Q: What does DFT (r2SCAN) give for the (010) surface of Hg2ZnS3 (Cmc21) (3.5 Å film)?
A: The E_surf is 0.24 J/m².

Task: estimate the PET-OMAD-S (machine-learned potential) result for Hf4RuZn3(110) (P4/mmm) (slab thickness = 11.5 Å).
Answer: E_surf 1.85 J/m²

Q: What does PET-OMat-S+D3(BJ) (machine-learned potential) give for the (100) surface of K2HgGeSe4 (I-42m) (4.0 Å film)?
A: The E_surf is 0.35 J/m².

Q: What does DFT (r2SCAN) give for Zr8Si(001) (I4/mmm) (slab thickness = 8.4 Å)?
A: The E_surf is 1.63 J/m².

Q: What does DFT (LDA) give for the (101) surface of RuAl2 (I4/mmm) (8.8 Å film) (remark: doubtful: it includes the strain energy of another functional's geometry)?
A: The E_surf is 2.53 J/m².

Q: What does DFT (r2SCAN) give for Ni2SeTe2(100) (P-1) (slab thickness = 10.9 Å) (remark: doubtful: the cells may differ in a second way, such as a distortion that only some of them made, so their differences needn't come from the stated change)?
A: The E_surf is 0.26 J/m².

Task: estimate the DFT-PBEsol result for CV2(110) (Pbcn) (slab thickness = 7.1 Å).
Answer: E_surf 3.39 J/m²

Q: What does MACE-MPA-0 (machine-learned potential) give for UTcC2(001) (Pnma) (slab thickness = 11.0 Å)?
A: The E_surf is 2.21 J/m².